Q: What does HISS give for Si_Al (site 1 of 3) in indium gallium aluminum selenide (InGa4Al3Se8) (P3m1) (1 out of 12)?
A: The calculated gap between the highest occupied and lowest unoccupied levels is 0.000 eV.

Task: estimate the r2SCAN+D3(BJ)-ATM result for Ge substituting for Ga (site 1 of 8) in Ga8P2As3Sb3 (Pm) (1 in 16).
Answer: calculated gap between the highest occupied and lowest unoccupied levels 0.000 eV

Q: What does WC give for Na_Sn in stannite-type Cu2CdSnSe4 (1 out of 4)?
A: The calculated gap between the highest occupied and lowest unoccupied levels is 0.000 eV.

Q: What does MS1 give for Pb_Li in LiCa2NTe (P4/mmm) (1 out of 6)?
A: The calculated gap between the highest occupied and lowest unoccupied levels is 0.000 eV.

Q: What does DFT-r2SCAN give for Al substituting for Hg (site 2 of 2) in CdHg3Te4 (Pmn21) (1 in 12)?
A: The calculated gap between the highest occupied and lowest unoccupied levels is 0.000 eV.

Q: What does DFT-HSE06 give for Se_P (site 1 of 2) in In6P2As3Sb (P1) (1 out of 4)?
A: The calculated gap between the highest occupied and lowest unoccupied levels is 0.000 eV.

Q: What does rVV10 give for P_As (next to 3 Ga and 1 In) in ordered In0.5Ga0.5As (Pmm2) (1 out of 12)?
A: The calculated gap between the highest occupied and lowest unoccupied levels is 0.000 eV.

Task: estimate the optB88-vdW result for BiIn2SbTe6 (Cm).
Answer: calculated gap between the highest occupied and lowest unoccupied levels 0.083 eV